1. zircon-type ZrSiO4, complex formed by a substitutional F impurity at the O site and a substitutional F impurity at the O site, charge +1, spin 1/2, about C2 symmetry, nucleus: O with 1 Si at 1.61 Å and 2 Zr at 2.14 to 2.20 Å, 2.14 Å from the atom with the most spin, mean of 2 alike: PBEsol on HSE06 geometries (remark: this charge is never the stable one; the sign means little, as η is near 1) ¹⁷O quadrupole coupling constant -2.58 MHz
2. cubic Y2O3 in Ia-3, Si on Y's site, charge 0, spin 1/2, on the Y site with 6 O at a mean 2.28 Å, about C1 symmetry, nucleus: O with 4 Y at 2.21 to 2.31 Å, 2.31 Å from the atom with the most spin: r²SCAN on HSE06 geometries (remark: this charge is never the stable one) ¹⁷O quadrupole coupling constant -0.97 MHz, N↑ − N↓ in the atom's Voronoi cell 0.039 electrons
3. α-quartz silica in P3221, complex formed by a substitutional Zr impurity at the Si site and K at an interstitial site, charge 0, spin 1/2, about C1 symmetry, nucleus: O with 1 Si at 1.58 Å, 1 Zr at 2.02 Å and 1 K at 2.58 Å, 2.02 Å from the atom with the most spin: r²SCAN on HSE06 geometries (remark: this charge is never the stable one) ¹⁷O quadrupole coupling constant -2.96 MHz, N↑ − N↓ in the atom's Voronoi cell 0.044 electrons
4. α-Al2O3 in R-3c, Rh on Al's site, charge -1, spin 1/2, about C1 symmetry, nucleus: O with 4 Al at 1.81 to 2.01 Å, 4.27 Å from the atom with the most spin: DD-PBE0 on HSE06 geometries (remark: the sign means little, as η is near 1) ¹⁷O quadrupole coupling constant 2.19 MHz
5. orthorhombic hafnium oxide (HfO2) in Pca21, complex formed by a substitutional La impurity at the Hf site and an O vacancy, charge 0, spin 1/2, on the O site with 3 Hf at a mean 2.10 Å, about C1 symmetry, nucleus: O with 3 Hf at 2.03 to 2.24 Å, 4.01 Å from the atom with the most spin: r²SCAN on HSE06 geometries (remark: the electron may be partly the host's own) ¹⁷O quadrupole coupling constant 1.69 MHz, N↑ − N↓ in the atom's Voronoi cell 0.034 electrons
6. monoclinic zirconia, complex formed by a substitutional Al impurity at the Zr site and a substitutional La impurity at the Zr site, charge -1, spin 1/2, about C1 symmetry, nucleus: O with 3 Zr at 2.05 to 2.14 Å, 4.8 Å from the atom with the most spin: r²SCAN on HSE06 geometries (remark: this charge is never the stable one) ¹⁷O quadrupole coupling constant -0.40 MHz, N↑ − N↓ in the atom's Voronoi cell 0.021 electrons
7. ordered Hf0.5Zr0.5O2 in Pc, complex formed by a substitutional Ga impurity at the Hf site and a substitutional N impurity at the O site, polar orthorhombic phase, Hf and Zr in alternate (001) planes, charge +1, spin 1/2, on the O site with 2 Hf and 1 Zr at a mean 2.11 Å, about C1 symmetry, nucleus: O with 2 Zr at 2.03 to 2.16 Å and 1 Hf at 2.10 Å, 2.61 Å from the atom with the most spin: r²SCAN on HSE06 geometries ¹⁷O quadrupole coupling constant 1.56 MHz, N↑ − N↓ in the atom's Voronoi cell 0.034 electrons
8. rock-salt magnesium oxide, substitutional Na impurity at the Mg site, charge 0, spin 1/2, about Cs symmetry, nucleus: O with 5 Mg at 2.02 to 2.12 Å and 1 Na at 2.21 Å, 3.09 Å from the atom with the most spin: PBEsol on HSE06 geometries (remark: HSE06, which gave the structure, may spread the hole too far; its structure isn't quite that of the measured centre; the sign means little, as η is near 1) ¹⁷O quadrupole coupling constant -1.33 MHz
9. anatase titanium dioxide in I41/amd, substitutional vanadium impurity at the Ti site, charge -1, spin 1, about C2v symmetry, nucleus: O with 1 V at 1.93 Å and 2 Ti at 1.94 to 1.95 Å, 1.93 Å from the atom with the most spin: r²SCAN on HSE06 geometries ¹⁷O quadrupole coupling constant -0.45 MHz, N↑ − N↓ in the atom's Voronoi cell -0.011 electrons
10. monoclinic IGZO (InGaZnO4) in P2/m, substitutional Au impurity at the Ga site, Ga and Zn ordered in rows, charge -1, spin 1/2, about Cs symmetry, nucleus: O with 1 Ga at 1.82 Å, 2 Zn at 1.92 to 2.12 Å and 1 Au at 2.26 Å, 2.26 Å from the atom with the most spin, mean of 2 alike: r²SCAN on HSE06 geometries ¹⁷O quadrupole coupling constant 3.20 MHz, N↑ − N↓ in the atom's Voronoi cell 0.104 electrons
11. h-boron nitride in P63/mmc, complex formed by N on the B site and a substitutional O impurity at the N site, at the measured lattice, charge 0, spin 1/2, about Cs symmetry, nucleus: O with 2 B at 1.37 Å, part of the defect, 2.3 Å from the atom with the most spin: r²SCAN on HSE06 geometries ¹⁷O quadrupole coupling constant 5.88 MHz, N↑ − N↓ in the atom's Voronoi cell 0.026 electrons
12. β-Ga2O3 in C2/m, Al on Ga's site next to Li on Ga's site, charge +1, spin 3/2, on the Ga site with 4 O at a mean 1.84 Å and the Ga site with 6 O at a mean 2.00 Å, about C1 symmetry, nucleus: O with 2 Ga at 1.89 to 2.01 Å and 1 Li at 1.93 Å, 3.05 Å from the atom with the most spin: r²SCAN on HSE06 geometries (remark: the ground state is unsure) ¹⁷O quadrupole coupling constant -10.7 MHz, N↑ − N↓ in the atom's Voronoi cell 0.747 electrons
13. B4 zinc oxide, complex formed by a substitutional Al impurity at the Zn site and a substitutional Cu impurity at the Zn site, charge +1, spin 1/2, about Cs symmetry, nucleus: O with 1 Al at 1.77 Å, 2 Zn at 2.01 to 2.02 Å and 1 Cu at 2.18 Å, 2.18 Å from the atom with the most spin: r²SCAN on HSE06 geometries ¹⁷O quadrupole coupling constant 1.01 MHz, N↑ − N↓ in the atom's Voronoi cell 0.007 electrons
14. rutile germanium dioxide in P42/mnm, substitutional W impurity at the Ge site, charge +1, spin 1/2, about D2h symmetry, nucleus: O with 3 Ge at 1.87 to 1.91 Å, 4.42 Å from the atom with the most spin, mean of 8 alike: r²SCAN on HSE06 geometries ¹⁷O quadrupole coupling constant 7.85 MHz, N↑ − N↓ in the atom's Voronoi cell 0.002 electrons
15. zircon-type hafnium silicate, complex formed by Si on the Hf site and Si on the Hf site, charge -1, spin 1/2, about C1 symmetry, nucleus: O with 2 Si at 1.64 to 2.07 Å and 1 Hf at 2.18 Å, 2.07 Å from the atom with the most spin: r²SCAN on HSE06 geometries (remark: this charge is never the stable one) ¹⁷O quadrupole coupling constant 3.76 MHz, N↑ − N↓ in the atom's Voronoi cell 0.068 electrons
16. 4H-SiC in P63mc, O on C's site next to Sc on Si's site, 4H polytype, charge 0, spin 1/2, on the hexagonal site of C and the quasi-cubic site of Si, about C1 symmetry, nucleus: O with 2 Si at 1.73 Å and 1 Sc at 2.05 Å, part of the defect, 2.54 Å from the atom with the most spin: r²SCAN on HSE06 geometries ¹⁷O quadrupole coupling constant -5.30 MHz, N↑ − N↓ in the atom's Voronoi cell 0.103 electrons
17. bixbyite indium oxide, complex formed by a substitutional Hf impurity at the In site and an In vacancy, charge -1, spin 1/2, on the In site with 6 O at a mean 2.18 Å and the In site with 6 O at a mean 2.19 Å, about C1 symmetry, nucleus: O with 4 In at 2.16 to 2.22 Å, 2.66 Å from the atom with the most spin: DD-PBE0 on HSE06 geometries (remark: this charge is never the stable one; the sign means little, as η is near 1) ¹⁷O quadrupole coupling constant -1.37 MHz